PBEsol on r2SCAN+rVV10 geometries gives a free-standing (-101) film of 8 cation layers cut from monoclinic (P21/c) HfO2 (with 3 H2O taken up on each face per 35 Å² cell) (remark: not checked against measurements; sensitive to the arrangement of H) a magnitude of the difference between its faces' vacuum levels of 0.07 eV.

PBEsol on r2SCAN+rVV10 geometries predicts that a free-standing (111) slab of monoclinic (P21/c) ZrO2 with 3 cation layers (double-sided H2O adsorption, 4 per side per 49 Å² cell) (remark: not checked against measurements; sensitive to the arrangement of H) has a magnitude of the difference between its faces' vacuum levels of 0.00 eV.

PBEsol on r2SCAN+rVV10 geometries gives a freestanding (100)-oriented rutile TiO2 (P42/mnm) film 6 cation layers thick (2×2 in-plane cell, uptake of 5 H2O per face per 54 Å²) (remark: not checked against measurements; some molecules are loosely bound and turn easily; sensitive to the arrangement of H) a magnitude of the difference between its faces' vacuum levels of 0.01 eV.

HSE06 on r2SCAN+rVV10 geometries gives a free-standing (010) film of 6 cation layers cut from polar orthorhombic (Pca21) Hf0.5Zr0.5O2 (polar axis c, Hf and Zr in alternate planes, with 2 HF taken up on each face per 27 Å² cell) (remark: not checked against measurements; sensitive to the arrangement of H) a magnitude of the difference between its faces' vacuum levels of 0.00 eV and a change in ionisation energy from the bare film (from the bulk band edge, mean of both faces) of 0.31 eV.

r2SCAN+rVV10 predicts that an isolated slab of 6 cation layers cut parallel to the (001) plane of β-Ga2O3 (space group C2/m) (hkl for a 12.2 × 3.0 × 5.8 Å cell, 2×1 in-plane cell, +4 H2O per face per 37 Å²) (remark: not checked against measurements; some molecules are loosely bound and turn easily; sensitive to the arrangement of H) has a magnitude of the difference between its faces' vacuum levels of 0.00 eV and a change in ionisation energy from the bare film (from the bulk band edge, mean of both faces) of -2.35 eV.